r²SCAN gives a Si dangling bond (backed by two O and one Si) near the interface of SiO2 on Si0.75Ge0.25(110) strained to Si (1.4 Å into the amorphous SiO2 from interface 1, total charge 0, reaction: Si-H + H2O → Si-OH + H2) (remark: one path at one site in one model; not checked against measurements) an initial state (IS) energy with the noninteracting neutral passivated defect and H₂O gas molecule as the reference of -0.42 eV and a saddle-point energy measured from the neutral passivated site and a gas-phase H₂O molecule at infinite separation of 1.23 eV.